Computed values

crystal & space group & system & method & remark & E$_m$ along [010] [eV] & upper bound on the 3D migration barrier [eV] & E$_{saddle}$,max (solute hops) − E$_{min}$ (solute–vacancy pair) [eV] \\
\hline
NiSi & Pnma, no. 62 & lithium diffusion by exchange with a vacancy, at a Si lattice site with a paired Si vacancy, cell axes ordered b < a < c & RPBE on r2SCAN geometries & not checked against measurements; activation energies built on it missed their lab check & 1.06 & 1.40 & 0.30 \\